Simulation summary

monoclinic gallium oxide, oxygen-site carbon (C$_{O}$), three-coordinate oxygen site bonded to two tetrahedral gallium atoms, charge-neutral, carbon displaced from the site on relaxation, 1 × 10²⁰ defects per cm³, orientationally averaged | PBEsol (partly with r2SCAN force constants) + T-matrix and Boltzmann transport (remark: the same calculation in r2SCAN missed its lab check) | phonon thermal conductivity at room temperature with the defect's mass mismatch but unchanged force constants: 16.9 W m-1 K-1 | κ$_L$ (300 K, defect IFC perturbation only): 15.0 W m-1 K-1
α-alumina [R$\bar{3}$c, No. 167], aluminum-site gold (Au$_{Al}$), charge state -2, off-center Au, free-carrier scattering neglected, defect concentration 1×10²⁰ cm⁻³, directionally averaged | PBEsol (partly with r2SCAN force constants) + T-matrix and Boltzmann transport (remark: the same calculation in r2SCAN missed its lab check on dopants that give free carriers; the defect's scattering is probably a little low) | κ$_L$ (300 K, defect IFC perturbation only): 26.8 W m-1 K-1
zinc-blende gallium arsenide, arsenic-site carbon (C$_{As}$), [defect] = 1×10²⁰ cm⁻³, q = -1, ignoring scattering from mobile carriers | r2SCAN + T-matrix and Boltzmann transport (remark: this method missed its lab check on dopants that give free carriers; the defect's scattering is probably a little low) | κ$_L$ (300 K, defect IFC perturbation only): 32.6 W m-1 K-1
diamond (carbon), substitutional sulfur atom (S$_{C}$), [defect] = 1×10²⁰ cm⁻³, q = +2, ignoring scattering from mobile carriers | r2SCAN + T-matrix and Boltzmann transport (remark: this method missed its lab check on dopants that give free carriers) | phonon thermal conductivity at room temperature with the defect's mass mismatch but unchanged force constants: 944 W m-1 K-1 | κ$_L$ (300 K, defect IFC perturbation only): 1610 W m-1 K-1
4H-silicon carbide [P6$_3$mc, No. 186], silicon-site arsenic (As$_{Si}$), 4H polytype, quasicubic silicon site, +1 charge state, defect density 1 × 10²⁰ cm⁻³, without phonon-electron scattering, orientational average | r2SCAN + T-matrix and Boltzmann transport (remark: this method missed its lab check on dopants that give free carriers; the defect's scattering is probably a little low) | phonon thermal conductivity at room temperature with mean free paths limited to 20 nm by boundary scattering: 26.3 W m-1 K-1 | phonon thermal conductivity at room temperature with mean free paths limited to 100 nm by boundary scattering: 58.3 W m-1 K-1 | phonon thermal conductivity at room temperature with mean free paths limited to 1000 nm by boundary scattering: 112 W m-1 K-1
ZnInGaO4 [R3m], interstitial F, ordered model, charge -1, no free-carrier scattering, 1e20 defects/cm³, averaged over directions | PBEsol (partly with r2SCAN force constants) + T-matrix and Boltzmann transport (remark: the same calculation in r2SCAN missed its lab check on dopants that give free carriers; the defect's scattering is probably a little low; the real, disordered material conducts heat much less well) | phonon thermal conductivity at room temperature with mean free paths limited to 20 nm by boundary scattering: 4.79 W m-1 K-1 | phonon thermal conductivity at room temperature with mean free paths limited to 100 nm by boundary scattering: 8.21 W m-1 K-1 | phonon thermal conductivity at room temperature with mean free paths limited to 1000 nm by boundary scattering: 13.8 W m-1 K-1
zinc-blende indium phosphide [F$\bar{4}$3m, No. 216], indium-site scandium (Sc$_{In}$), neutral, defect concentration 1 × 10²⁰ cm⁻³ | r2SCAN + T-matrix and Boltzmann transport (remark: this method missed its lab check) | phonon thermal conductivity at room temperature with mean free paths limited to 20 nm by boundary scattering: 3.93 W m-1 K-1 | phonon thermal conductivity at room temperature with mean free paths limited to 100 nm by boundary scattering: 8.72 W m-1 K-1 | phonon thermal conductivity at room temperature with mean free paths limited to 1000 nm by boundary scattering: 17.1 W m-1 K-1
wurtzite aluminum nitride [P6$_3$mc, No. 186], nitrogen-site silicon (Si$_{N}$), charge state -1, free-carrier scattering neglected, directionally averaged | HSE06 (partly with r2SCAN force constants) + T-matrix and Boltzmann transport (remark: the same calculation in r2SCAN missed its lab check on dopants that give free carriers; the defect's scattering is probably a little low; the change in the bonds probably reaches beyond the atoms calculated) | κ$_L$ at room temperature with 1 × 10¹⁷ defects/cm³: 339 W m-1 K-1 | 300 K lattice thermal conductivity at a defect density of 1E18 cm-3: 330 W m-1 K-1 | lattice heat conductivity for 1 × 10¹⁹ defects per cubic centimeter at room temperature: 272 W m-1 K-1 | κ$_{ph}$ (T = 300 K, N$_{def}$ = 1 × 10²⁰ cm⁻³): 143 W m-1 K-1 | phononic thermal conductivity at room temperature with 1 × 10²¹ defects per cubic centimetre: 49.8 W m-1 K-1
c-indium oxide, oxygen-site phosphorus (P$_{O}$), charge state +5, P relaxed off-center, resembling an interstitial–vacancy pair, free-carrier scattering neglected | HSE06 (partly with r2SCAN force constants) + T-matrix and Boltzmann transport (remark: the same calculation in r2SCAN missed its lab check on dopants that give free carriers; the defect's scattering is probably a little low; may not be converged in the phonon mesh; rough, as it's largely extrapolated to long waves; rough, as an atom is too loosely held to be harmonic) | phononic thermal conductivity at room temperature with 1 × 10²¹ defects per cubic centimetre: 2.42 W m-1 K-1
rock-salt magnesium oxide, magnesium-site yttrium (Y$_{Mg}$), q = +1, without phonon-carrier scattering | PBEsol (partly with r2SCAN force constants) + T-matrix and Boltzmann transport (remark: the same calculation in r2SCAN missed its lab check on dopants that give free carriers; the defect's scattering is probably a little low) | κ$_L$ at room temperature with 1 × 10¹⁷ defects/cm³: 54.2 W m-1 K-1 | 300 K lattice thermal conductivity at a defect density of 1E18 cm-3: 53.9 W m-1 K-1 | lattice heat conductivity for 1 × 10¹⁹ defects per cubic centimeter at room temperature: 51.5 W m-1 K-1 | κ$_{ph}$ (T = 300 K, N$_{def}$ = 1 × 10²⁰ cm⁻³): 39.7 W m-1 K-1 | phononic thermal conductivity at room temperature with 1 × 10²¹ defects per cubic centimetre: 19.3 W m-1 K-1
wurtzite BeO [P63mc], H on O's site, charge +1, no free-carrier scattering, 1e20 defects/cm³ | r2SCAN + T-matrix and Boltzmann transport (remark: this method missed its lab check on dopants that give free carriers; the defect's scattering is probably a little low) | 300 K lattice thermal conductivity k$_{⊥c}$: 190 W m-1 K-1 | lattice thermal conductivity along the c axis at room temperature: 192 W m-1 K-1
diamond cubic silicon, substitutional rhodium atom (Rh$_{Si}$), q = +1, without phonon-carrier scattering | PBEsol (partly with r2SCAN force constants) + T-matrix and Boltzmann transport (remark: the same calculation in r2SCAN missed its lab check on dopants that give free carriers; from a small supercell, whose images affect the defect strongly) | κ$_L$ at room temperature with 1 × 10¹⁷ defects/cm³: 131 W m-1 K-1 | 300 K lattice thermal conductivity at a defect density of 1E18 cm-3: 127 W m-1 K-1 | lattice heat conductivity for 1 × 10¹⁹ defects per cubic centimeter at room temperature: 108 W m-1 K-1 | κ$_{ph}$ (T = 300 K, N$_{def}$ = 1 × 10²⁰ cm⁻³): 64.1 W m-1 K-1 | phononic thermal conductivity at room temperature with 1 × 10²¹ defects per cubic centimetre: 23.3 W m-1 K-1